Computed values

Calculations on Fe2Pt4Pd3(001) surface in C2/m (15.4 Å thick film) with DFT-r2SCAN yield a net magnetization of 0.97 μB per atom.
With DFT-PBEsol, we obtain for the (001) surface of VPd2NiGe2 in P-4m2 (19.9 Å film) a net magnetization of 0.35 μB per atom.
With DFT-PBEsol, we obtain for B2 ErZn(110) surface in Pm-3m (5.0 Å thick film) a net magnetization of 1.13 μB per atom.
With AM05, we obtain for Co3PdNi6 in P2_1/m a net magnetization of 0.92 μB per atom.
Calculations on Ni8Te(001) surface in I4/mmm (5.4 Å thick film) with DFT-PBEsol yield a net magnetization of 0.39 μB per atom.
Calculations on Mn5Ge(100) surface in Cmmm (5.6 Å thick film) with DFT-PBEsol (remark: doubtful) yield a net magnetization of 0.24 μB per atom.
With DFT-HSE06, we obtain for LaFeSi2(001) surface in Cmcm (6.0 Å thick film) a net magnetization of 0.58 μB per atom.
Calculations on Mn3Fe2Co2(11-20) surface in R3m (6.0 Å thick film) with DFT-PBEsol (remark: doubtful) yield a net magnetization of 0.48 μB per atom.
With EV93, we obtain for TiWCo2Si4 in P2/m a net magnetization of 0.00 μB per atom.
With r²SCAN+SOC, we obtain for Np2Pt2In(100) surface in P4/mbm (7.6 Å thick film) a net magnetization of 1.61 μB per atom.
Calculations on a (0001)-oriented film of Fe2Co3 (approximately 8 Å thick, {111} in cubic notation, with palladium replacing the outermost cobalt) with PBEsol+SOC yield a net magnetization of 1.85 μB per atom.
With r²SCAN+SOC, we obtain for Ruddlesden–Popper NaPrTiO4(100) surface (3.7 Å thick film) a net magnetization of 0.28 μB per atom.